Simulation summary

crystal	symmetry	case	method	remark	result
fragmentation of surface-bound SiIOCH(CH2N(CH3)2)(CH3) into SiI and 1-dimethylamino-2-propanolate (dmap) adsorbates on δ-Ni2Si(100) with nickel termination (lattice constants b < a < c)	-	dmap: 1-dimethylamino-2-propoxide	harmonic transition-state theory on RPBE//rev-vdW-DF2	a bond is so stretched that an adsorbate may be little more than its pieces; further bonds break past the saddle	log10 of the backward rate constant in s⁻¹ (300 °C, per site at unit coverages) 6.0
Si-Ge bond-breaking step in wet etching of SiGe (modeled by the SiH(GeH3)2-GeH3 cluster) by liquid water	-	pure water, 3 explicit water molecules added, via the associative pathway	ωB97M-V/SMD//B3LYP-D4	this method missed its lab check; the change with temperature is unreliable; ωB97M-V's barriers for Ge and SiGe are far above those from measured etch rates	Gibbs energy barrier at 80 °C (largest rise from the reactants or any minimum reached first) 128.7 kJ/mol; log10 of the Eyring rate per bond in s⁻¹ (80 °C, in pure water) -6.2; Gibbs energy barrier at 160 °C (largest rise from the reactants or any minimum reached first) 142.7 kJ/mol; log10 of the Eyring rate per bond in s⁻¹ (160 °C, in pure water) -4.3
InGaZnO4 (IGZO)	P2/m, #10	Ga on the Zn site next to the In vacancy, row-type Ga/Zn order, net charge -2, at the In position surrounded by 6 O between 2.15 and 2.21 Å away	r²SCAN	-	Bader charge of O (mean over 2 atoms 3.3 Å from the defect's centre) -1.28 e; Bader charge of In (mean over 2 atoms 3.6 Å from the defect's centre) 1.94 e; Bader charge of O (mean over 2 atoms 4.0 Å from the defect's centre) -1.29 e; Bader charge of In (mean over 2 atoms 4.4 Å from the defect's centre) 1.94 e
hydroxylated α-Al2O3(0001), with 15.3 bridging OH per nm²	-	F atom (in F5W; bonded to W) of the adsorbed product of the step O-H* + WF6 → O-WF5* + HF, coverage 0.73 per nm²	PBEsol ΔSCF on r²SCAN+rVV10 geometries	its lab check passed, but had no case like this; the product may have lower forms; less sure, as electrons probably drifted into a level that the hole pulls down	core-level F 1s binding energy (from the vacuum level of the adsorbate-free surface, calibrated to one measured line) 688.91 eV
Ge (germanium)	Fd-3m, #227	coherent twin interface on the (111) plane	HSE06 on r²SCAN geometries	not checked against measurements	fault energy 31.5 mJ/m²
an N vacancy near the interface of SiO2 on Si3N4	-	6.2 Å into the amorphous Si3N4 from interface 2, at a site bonded to 3 Si	HSE06	one site in one model	net spin moment (charge state -3) 0.00 μB; shortest distance across the vacancy, Si-Si (charge state -3) 2.53 Å
monoclinic HfO2	P21/c	Au on Hf's site, net spin 1 μB at charge 0 and 0 μB at charge -1	DD-r²SCAN	one charge is never the lowest (negative U); the host also self-traps holes; such barriers missed their lab check, and real ones can be far lower	Marcus capture barrier (hole capture at charge -1) 0.01 eV
gas-phase reaction HF + SiH(OSiH3)3 → H2 + SiF(OSiH3)3	-	second reactant: a molecular model of a hydride; surface modeled: silica	PW6B95-D3(BJ)//ωB97X-D3(BJ)	not checked against measurements	activation enthalpy at 298 K (from separated reactants, singlet path) 109.6 kJ/mol
gaseous NI2	-	-	PBE0-D3(BJ)	-	N-I distance (centre to ligand) 2.020 Å; intrinsic atomic orbital charge on the central N -0.60 e; Bader charge on the central N -0.71 e
amorphous Al2O3/amorphous In3GaZn2O8 heterostructure	-	O atom (bonded to 1 Al at 1.76 Å, 1 Ga at 1.99 Å and 1 In at 2.26 Å; 2.7 Å from the defect's centre; 0.6 Å into the amorphous In3GaZn2O8 from the interface) at an O vacancy (charge 0; 2.8 Å into the amorphous In3GaZn2O8 from the interface) in a stack	HSE06 ΔSCF	atoms' shifts narrowly missed their lab check; one small model of the interface; includes a wider rearrangement of the stack; not converged with the cell's size	core-level O 1s binding-energy shift (relative to the mean line inside the amorphous In3GaZn2O8 without the defect) 0.24 eV
rhombohedral-stacked WS2 bilayer in the AbA BcB configuration	-	compressed along the stacking direction at 2 GPa, stacking written bottom first, anions in caps	HSE06 on r²SCAN+rVV10 geometries	not checked against measurements	calculated band gap 1.73 eV
ligand-exchange pathway from BF3 + AlCl3 to BClF2 + AlCl2F in the gas phase	-	-	collision-limit rate theory on ωB97M-V//ωB97X-D3(BJ)	not checked against measurements; no saddle was found, and the real rate may be far lower	log10 of an upper bound on the rate constant in cm³ molecule⁻¹ s⁻¹ (100 °C, high-pressure limit) -14.1; log10 of an upper bound on the rate constant in cm³ molecule⁻¹ s⁻¹ (200 °C, high-pressure limit) -12.9; log10 of an upper bound on the rate constant in cm³ molecule⁻¹ s⁻¹ (300 °C, high-pressure limit) -12.1; log10 of an upper bound on the rate constant in cm³ molecule⁻¹ s⁻¹ (400 °C, high-pressure limit) -11.5
Ag	Fm-3m	adsorbed atomic Cl on the (111) surface, unreconstructed, with the A step (close-packed, with a square microfacet), on the vicinal (557) surface with terraces 14.1 Å wide, one Cl per 8.6 Å of step, with Cl at the step, bonded to 2 Ag of the step's edge	r²SCAN+rVV10 on rescaled PBEsol geometries	not checked against measurements	energy relative to its best terrace site -0.12 eV
OH-terminated β-Ga2O3(010) with 5.8 terminal OH/nm² plus 5.8 bridging OH/nm²	-	reaction O-H* + SnCl4 → O-SnCl3* + HCl (first ligand exchange), surface supercell of 1.37 nm²	r²SCAN+rVV10	the saddle covers only part of the step	H-Cl distance at the transition state (a bond that the reaction forms) 1.71 Å; Sn-O distance at the transition state (a bond that the reaction forms) 2.03 Å; O-H distance at the transition state (a bond that the reaction breaks) 1.08 Å; Sn-Cl distance at the transition state (a bond that the reaction breaks) 3.42 Å; lower bound on the transition state's imaginary frequency 45 cm-1
Hf2NiP	P21/m, #11	geometry optimized at the r²SCAN level, axis convention b < a < c	PBEsol	-	product ρλ of resistivity and mean free path (constant mean free path, from the conductivity's mean over directions) 17.4 ×10⁻¹⁶ Ω m²
beta-Si3N4	P63/m	O on N's site next to P on Si's site, in its lowest form at each charge	HSE06	not checked against measurements	lowest principal value of the elastic dipole (positive if it expands the crystal) (charge -2, Fermi level at the valence band top) 5.0 eV; middle principal value of the elastic dipole (positive if it expands the crystal) (charge -2, Fermi level at the valence band top) 7.7 eV; highest principal value of the elastic dipole (positive if it expands the crystal) (charge -2, Fermi level at the valence band top) 13.2 eV